Computed values

Mg3Cd3Se5Te (P3m1) (-2.4% uniaxial strain along [0001]) was studied in vdW-DF2, where its average volume per atom equals 30.8 Å3/atom.

Within HSE12s, Zn4BeSSe4 (R3m) is found to have a computed VBM–CBM gap of 2.88 eV.

Within PET-OMat-S (machine-learned potential), Ni4Pt2CoFe (C222) is found to have a polycrystalline transverse sound velocity of 2.708 km/s and a θD from the mean sound velocity of 386.2 K.

FeP (iron monophosphide) (Cmcm) was studied in OFR2, where its computed VBM–CBM gap equals 0.00 eV.

Within r²SCAN, ordered Rb0.8K0.2H (R-3m) (remark: without LO-TO splitting) is found to have a top zone-centre optical mode of 756 1/cm.

Within HISS+SOC, SnPdAu (Imm2) (remark: doubtful: it relaxed to a cell whose proportions differ from the given one's by over 8%) is found to have a DOS within ~0.4 eV of EF of 0.309 states/eV per atom.

Within r²SCAN, ordered Ba2Mg0.5Zn1.5Al (Cm) is found to have a density of 4.374 g/cm^3, a nearest-neighbor distance averaged over all atoms of 2.965 Å, an a-axis lattice constant of 7.816 Å, a b lattice parameter of 10.73 Å, a c-axis lattice parameter of 7.798 Å and an interaxial angle β in the conventional cell of 107.0 deg.

Within PET-OMAD-S (machine-learned potential), AlInLaGe2 (P3m1) is found to have an enthalpy of formation of -0.41 eV/atom.

ScY3C2Te2 (P3m1) was studied in TPSS, where its DOS within ~0.2 eV of EF equals 0.182 states/eV per atom.

PbS2 (I4/mcm) was studied in r2SCAN+SOC, where its enthalpy of formation equals -0.35 eV/atom.

Within r²SCAN, HgCuNaSiS4 (I-4) is found to have a wavenumber of the lowest-lying optical phonon at the Brillouin zone centre (negative if imaginary) of 43.18 1/cm.

Within mTASK, BSeF (R3m) (remark: doubtful) is found to have a mh* (harmonic average over directions) of 0.310 m₀.

Within GGA-PBEsol, AgNb5 (Cmmm) (+3% uniaxial deformation along [100]) is found to have a wavenumber of the lowest-lying optical phonon at the Brillouin zone centre (negative if imaginary) of 89.89 1/cm.

Within GGA-PBEsol, InAuNi2 (P4/mmm) is found to have a c-axis resistivity–mean free path product of 16.83 10⁻¹⁶ Ω m², a Poisson's ratio from the Hill-averaged bulk and shear moduli of 0.326, a longitudinal sound velocity vl (polycrystalline) of 4.547 km/s, a polycrystalline transverse sound velocity of 2.312 km/s and a θD from the mean sound velocity of 319.0 K.

Within DFT-LDA, Zr2InN (P63/mmc) is found to have a wavenumber of the lowest-lying optical phonon at the Brillouin zone centre (negative if imaginary) of 68.32 1/cm.

Au2ScYO6 (P2/m) was studied in GGA-PBEsol, where its θD from the mean sound velocity equals 332.2 K.